Calculated properties

r2SCAN on HSE06 geometries gives the B–N complex (B_N–N_B) in hexagonal boron nitride (at the measured lattice, charge +1, spin 1/2, about Cs symmetry, nucleus: B with 3 N at 1.37 to 1.45 Å, 1.45 Å from the atom with the most spin) (remark: in a test radical the isotropic part was over 25% off the all-electron value) an isotropic ¹¹B hyperfine coupling constant of -9.49 MHz and a dipolar hyperfine coupling T of ¹¹B (A∥ = a_iso + 2T) of -1.37 MHz.